First-principles data

1. intermetallic Sr2Ca2Au (C2/m), Ba dopant on a Sr site (Ba_Sr), 1 in 12: DFT-HSE06 (remark: doubtful: the cells may differ in a second way, such as a distortion that only some of them made, so their differences needn't come from the stated change) density of states within about 0.4 eV of the Fermi level 0.836 states/eV per atom
2. Cs2SeF2Cl4 (I4/mmm), S dopant on a Cl site (S_Cl), 1 in 16: r2SCAN+D3(BJ) net spin moment of the cell 1 μB, largest spin moment on one atom 0.583 μB
3. scandium indium gallium nitride (Sc3InGaN5) (Imm2), (010) surface, 4.5 Å film: DFT-r2SCAN surface energy 1.05 J/m²
4. hafnium zirconium nitride (Hf5ZrN5) (C2/m), neutral vacancy on the N sublattice (V_N) (site 1 of 3), 33-atom cell: DFT-r2SCAN mean outward shift of the defect site's first shell of neighbours 0.029 Å, largest shift of a host atom 0.053 Å
5. PtPd3 (P-6m2), (11-20) surface, 5.5 Å film: DFT-HSE06 computed band gap 0.00 eV
6. LaRh (P21/m): MACE-MPA-0 (machine-learned potential) volume 24.0 Å³ per atom
7. intermetallic Mn2CoGa (F-43m), As dopant on a Ga site (As_Ga), 1 in 8: r2SCAN+rVV10 density of states within about 0.4 eV of the Fermi level 0.325 states/eV per atom, spin polarisation near the Fermi level 25.02 %, net spin moment of the cell 66 μB, largest spin moment on one atom 3.724 μB
8. intermetallic W4Mn(100) (I4/m), 10.3 Å film: DFT-HSE06 work function 4.08 eV
9. intermetallic PtAg3, (010)-oriented film, about 8 Å thick ({110} on the underlying cubic axes), with Au for the outermost Ag: HISS computed band gap 0.00 eV
10. Ca2Co2BC (Imma): SevenNet-0 (machine-learned potential) volume 17.1 Å³ per atom
11. CaSb2F12, neutral vacancy on the F sublattice (V_F) (site 1 of 6) in a sheet, 30-atom cell: HISS (remark: doubtful) electron affinity 6.52 eV
12. intermetallic MnPd2Ga (P4/mmm): DFT-r2SCAN density of states within about 0.4 eV of the Fermi level 0.416 states/eV per atom, spin polarisation near the Fermi level -34.48 %, largest spin moment on one atom 4.079 μB
13. indium gallium nitride (In4GaN5) (Imm2), (100) surface, 3.4 Å film: SOGGA ionization potential 5.23 eV
14. Sc5SiS5 (C2/m), (100) surface, 5.5 Å film: DFT-PBEsol work function 3.92 eV
15. Hg2Zn2SeTe3(11-20) (P3m1), 4.4 Å film: WC (remark: doubtful: it includes the strain energy of another functional's geometry) surface energy 0.24 J/m²
16. intermetallic Fe2PtNi4(010) (Cm), 6.4 Å film: DFT-PBEsol surface energy 2.52 J/m²